Calculated properties

Compound; System; Functional; Shortest P–Mo bond length, q = +1 [angstrom]; Shortest P–Mo bond length, q = 0 [angstrom]
alpha-molybdenum ditelluride; Pᵢ; hybrid DFT (HSE06); 2.29; 2.30